With r2SCAN meta-GGA, we obtain for a (10-10) slab of Zr2Ga (space group No. 194) (4.2 Å film) an average nearest-neighbor distance ⟨dNN⟩ of 2.768 Å, a slab thickness d between the centres of the outermost atoms of 2.924 Å and a shortest interatomic distance of 2.687 Å.

With HSE06 hybrid DFT, we obtain for K2HfZrO6 (space group No. 8) (remark: doubtful: two programs disagree under PBEsol) a lattice constant a of 11.11 Å.

With HSE06 hybrid DFT, we obtain for a (110) slab of TiVMoCo (space group No. 99) (10.6 Å film) a N(E) within ~0.2 eV of EF of 0.502 states/eV per atom.

Calculations on Pd substituting for Ta in θ-TaN (space group P-6m2) (25% Pd) with DFT (PBEsol) yield a N(E) within ~0.4 eV of EF of 0.332 states/eV per atom.

With HSE06+D3(BJ), we obtain for HfTi2Se6 (space group No. 163) (remark: doubtful) a computed band-gap energy of 0.35 eV.

Calculations on a neutral V_Cu center in Cu3SbSe4 (space group No. 215) (32-atom cell) with DFT (PBEsol) yield a N(E) within ~0.4 eV of EF of 0.503 states/eV per atom.

Calculations on LiNbSO (space group No. 12) with MACE-MPA-0+D3(BJ) (machine-learned potential) yield a mean atomic volume of 12.8 Å3/atom.

With DFT (PBEsol), we obtain for a (100) slab of zircon gadolinium vanadate (10.8 Å film) a γ_surf of 0.53 J/m2.